DFT results

MnNi2 [P2_1/m], +3% uniaxial strain along [100], other dimensions held by HSE12s (remark: doubtful: the cells may be in different spin or electronic states, so their differences needn't come from the stated change) → electronic density of states near the Fermi level (within about 0.4 eV) 0.310 states/eV per atom, spin polarization near the Fermi level -6.83 %, largest atomic spin magnetic moment 4.325 μ_B